| compound | symmetry | case | theory | remark | result |
|---|---|---|---|---|---|
| ScTaO4 | P-4m2 | - | revPBE | doubtful: it includes the strain energy of another functional's geometry | formation energy per atom -2.8 eV per atom |
| Pt4Pd | R-3m | +1.6% biaxial strain in the (0001) plane, other dimensions held | DFT (PBE) | - | average nearest-neighbour interatomic distance 2.813 Å; min. Pd–1NN distance 2.810 Å; longest center-to-vertex distance in the Pd coordination polyhedron 2.842 Å |
| V4C3N | Pm-3m | - | GFN1-xTB (tight binding) | - | lowest ω_opt(Γ) (< 0 if imaginary) 181.9 cm^-1 |
| Y2C2N4O | C2/c | +0.5% biaxial strain in the (001) plane | DFT (PBE) | - | longest center-to-vertex distance in the C coordination polyhedron 1.240 Å; strain component in the direction normal to (001) -0.350 % |